According to DFT (PBEsol), monoclinic HfZrSiGe in Pm has an average of the 7 shortest interatomic distances from the Zr site of 2.780 Å.